- ordered Mg0.25Cd0.5Zn0.25S (Pmmm), under 3 GPa: PBE first-shell S bond distance (max.) 2.680 Å, ΔV/V0 -3.594 %
- manganese sulfide (MnS) (Cmc21), uniaxial [100] strain of +1.5%: PBEsol first-shell S bond distance (max.) 2.337 Å, average Poisson strain -0.529 %
- NbWS4 (Cm), -2.4% biaxial strain in the (100) plane: PBE+D3(BJ) first-shell S bond distance (max.) 2.442 Å, out-of-plane strain normal to (100) 0.708 %
- FeTi2S4 (C2/m), biaxially strained by +2% in the (001) plane: PBEsol first-shell S bond distance (max.) 2.474 Å, out-of-plane strain normal to (001) -1.158 %
- NbWMo2S8 (Pmm2), biaxially strained by -1% in the (010) plane: r²SCAN+D3(BJ) first-shell S bond distance (max.) 2.449 Å, out-of-plane strain normal to (010) 0.325 %
- ordered GeS0.25Se0.5Te0.25 (Pm), uniaxial [100] strain of -1%: rev-vdW-DF2 first-shell S bond distance (max.) 2.521 Å, average Poisson strain 0.322 %
- Sr2Pb2O3S (Fmm2): rev-vdW-DF2 first-shell S bond distance (max.) 2.861 Å
- YCuOS (Pmm2): PBEsol first-shell S bond distance (max.) 2.320 Å
- TaMo2ReS8 (P2/m), at 4.5 GPa: r²SCAN+D3(BJ) first-shell S bond distance (max.) 2.428 Å, ΔV/V0 -7.150 %
- La4O3S3 (P2/m), under 1.5 GPa: PBEsol first-shell S bond distance (max.) 2.969 Å, ΔV/V0 -2.024 %
- beta-ferrous sulfate: PBEsol first-shell S bond distance (max.) 1.509 Å
- BiSbSTe2 (Cm), -1.6% biaxial strain in the (100) plane: PBE+D3(BJ) first-shell S bond distance (max.) 3.059 Å, out-of-plane strain normal to (100) 1.787 %
- ordered SnS1.5Te0.5 (C2), under 1.5 GPa: r2SCAN first-shell S bond distance (max.) 2.420 Å, ΔV/V0 -9.771 %
- demicheleite-(Br) (BiSBr) (Pnma), -1.5% biaxial strain in the (100) plane: PBE+D3(BJ) first-shell S bond distance (max.) 2.718 Å, out-of-plane strain normal to (100) 1.276 %
- ordered Mg0.625Cd0.375S (P222), uniaxial [100] strain of +1%: PBEsol first-shell S bond distance (max.) 2.526 Å, average Poisson strain -0.416 %
- NbMo3S8 (Pmm2), biaxially strained by -1.2% in the (010) plane: r²SCAN+D3(BJ) first-shell S bond distance (max.) 2.440 Å, out-of-plane strain normal to (010) 0.413 %
- ordered TaW0.5Mo0.5S4 (Pmm2), biaxially strained by -3% in the (010) plane: r²SCAN+D3(BJ) first-shell S bond distance (max.) 2.438 Å, out-of-plane strain normal to (010) 0.694 %
- NbW3S8 (Pmm2), uniaxial [001] strain of +1.2%: PBE+D3(BJ) first-shell S bond distance (max.) 2.461 Å, average Poisson strain -0.183 %
- LiCo2S2O2 (Cm), +1.6% biaxial strain in the (001) plane: PBEsol first-shell S bond distance (max.) 2.420 Å, out-of-plane strain normal to (001) -1.717 %
- W2S3Te (Pmc21), -3.6% uniaxial strain along [100]: PBE+D3(BJ) first-shell S bond distance (max.) 2.426 Å, average Poisson strain 0.562 %
- FeTaS4 (Cmmm), +1% biaxial strain in the (001) plane: PBE first-shell S bond distance (max.) 2.503 Å, out-of-plane strain normal to (001) -0.503 %
- Na2KS3 (Amm2): PBE first-shell S bond distance (max.) 2.151 Å
- ordered GeS0.5Se0.5 (Pmn21), biaxially strained by -0.8% in the (010) plane: rev-vdW-DF2 first-shell S bond distance (max.) 2.486 Å, out-of-plane strain normal to (010) 0.293 %
- TiSn3S4Se4 (C2/m), biaxially strained by +3% in the (010) plane: r2SCAN first-shell S bond distance (max.) 2.622 Å, out-of-plane strain normal to (010) -1.506 %
- ordered Mg0.5Zn0.5S0.75Se0.25 (Amm2), biaxially strained by -1% in the (100) plane: PBE first-shell S bond distance (max.) 2.468 Å, out-of-plane strain normal to (100) 0.797 %
- Ag5SbS4 (Cmc21), biaxially strained by +2% in the (010) plane: PBEsol first-shell S bond distance (max.) 2.910 Å, out-of-plane strain normal to (010) -2.314 %
- CdMnSSe (Cm), -1% biaxial strain in the (001) plane: PBEsol first-shell S bond distance (max.) 2.539 Å, out-of-plane strain normal to (001) 1.275 %
- barium zinc oxysulfide (BaZnOS) (Cmcm), uniaxial [100] strain of -3%: r2SCAN first-shell S bond distance (max.) 2.299 Å, average Poisson strain 0.901 %
- WMo3S5Se3 (Pm), +3% uniaxial strain along [010]: PBE+D3(BJ) first-shell S bond distance (max.) 2.429 Å, average Poisson strain -0.550 %
- Sn2SbS2I3 (Cmcm), +2% biaxial strain in the (010) plane: rev-vdW-DF2 first-shell S bond distance (max.) 2.871 Å, out-of-plane strain normal to (010) -1.597 %
- ordered InTe0.5S0.5 (Ima2): r2SCAN first-shell S bond distance (max.) 2.497 Å
- Ge4SSe3 (Pm), +1% biaxial strain in the (001) plane: rev-vdW-DF2 first-shell S bond distance (max.) 2.516 Å, out-of-plane strain normal to (001) -0.413 %